{"compound": "Al₂CuTi", "space_group": "P4/mmm, No. 123", "method": "r2SCAN meta-GGA", "theoretical density [g/cm3]": 4.75, "decomposition energy (negative if stable) [meV per atom]": -4, "cohesive energy (E_coh) [eV atom⁻¹]": 4.35, "DOS(E_F) [per eV per atom]": 0.43}